Calculated properties

When SiGe2C (P3m1) is calculated with HSE06 (remark: doubtful: it includes the strain energy of another functional's geometry), the formation energy is 1.06 eV per atom. We ran LDA on AuGaTe2 (I-42d) and found that its formation energy is -0.20 eV per atom.